Computed values

Task: estimate the DFT-PBEsol result for CaCd₂C₃N₆ [C2/m].
Answer: mean separation ⟨d⟩ between calcium and its 6 closest neighbors 2.429 Å and mean separation ⟨d⟩ between cadmium and its 6 closest neighbors 2.368 Å

Q: What does DFT-PBEsol give for CaMg₃H₈ [Immm]?
A: The mean separation ⟨d⟩ between calcium and its 6 closest neighbors is 2.163 Å.

Task: estimate the DFT-PBEsol result for Ca2Mg2CdO5 [Immm].
Answer: mean separation ⟨d⟩ between calcium and its 6 closest neighbors 2.317 Å